r2SCAN predicts that Be [P6_3/mmc] (in tension along [10-10], other stresses relaxed) has a shortest interatomic distance d(Be–Be) at the highest stress for pairs that were neighbours before straining of 2.24 angstrom and a largest separation of initially neighboring beryllium atoms at the highest stress reached of 2.61 angstrom.